First-principles data

Task: estimate the DFT (PBEsol) result for orthorhombic ordered Sc0.6In0.4N (Immm, no. 71).
Answer: volume 11.7 Å³ per atom

Task: estimate the DFT (PBE) result for tetragonal HfZrSi2O8 (I-4m2, no. 119) ([100] axis strained uniaxially by +2.4%).
Answer: unit-cell edge length c 5.977 angstrom, mass density 5.576 g cm⁻³, mean nearest-neighbor separation 1.726 angstrom, shortest O–neighbor distance in the first coordination shell 1.641 angstrom, longest center-to-vertex distance in the O coordination polyhedron 1.644 angstrom and ⟨ε⊥⟩ -0.381 %

Task: estimate the DFT (PBEsol) result for L11 NiCu (R-3m).
Answer: volume 10.8 Å³ per atom

Q: What does rigid-ion Morse (force field) give for Ca4ZnO5 (I4/mmm) (+1.6% uniaxial strain along [001], other dimensions held)?
A: The strain-induced change in total energy is 2.577 meV/atom and the σ (uniaxial, tension positive) is 3.867 GPa.

Task: estimate the DFT (PBE) result for tetragonal ordered Mg0.5Zn0.5O (P4/mmm, no. 123) (+1% biaxial strain parallel to (001)) (remark: without LO-TO splitting).
Answer: highest phonon wavenumber at q = 0 (without LO–TO splitting) 495 cm^-1

Task: estimate the optB88-vdW result for Cs4Ge3S3 (Fmm2) (remark: doubtful).
Answer: density of electronic states g(E) within roughly 0.2 eV on either side of the Fermi level 0.277 states/eV per atom

Q: What does PET-OMat-S (machine-learned potential) give for γ-Nb4N3 (-0.75% biaxial strain parallel to (110))?
A: The volume is 12.1 Å³ per atom.

Q: What does DFT (PBEsol) give for hexagonal Tl3ClBr2 (P-6m2, no. 187) (-2.4% biaxial strain parallel to (0001))?
A: The conduction-band effective mass is 0.27 m₀.

Task: estimate the DFT (PBE) result for cubic RuCuAl (F-43m, no. 216).
Answer: volume 15.4 Å³ per atom

Q: What does PET-OMAD-S (machine-learned potential) give for rhombohedral VWCP (R3m, no. 160)?
A: The K0 is 228 GPa.

Task: estimate the DFT (PBE) result for rhombohedral VAlO3 (R-3, no. 148) (-3% biaxial strain parallel to (0001)).
Answer: magnetic moment per atom 0.40 Bohr magnetons per atom

Q: What does vdW-DF give for tetragonal Sr3HfTi2O9 (P4/mmm, no. 123) (at 5 GPa) (remark: doubtful)?
A: The orientationally averaged effective hole mass (harmonic average) is 1.280 m₀.